Ni_1 on Cu(111)
functional: r2SCAN+rVV10
closest Cu separation at the diffusion saddle point (lowest-barrier hop): 2.29 angstrom
z_TS − z_top(clean) for the lowest-barrier hop: 1.78 angstrom
atoms-in-molecules (AIM) charge at the saddle point of the minimum-barrier hop: 0.11 e
size of the adatom's Hirshfeld spin moment at the activated state of the easiest hop: 1.08 Bohr magnetons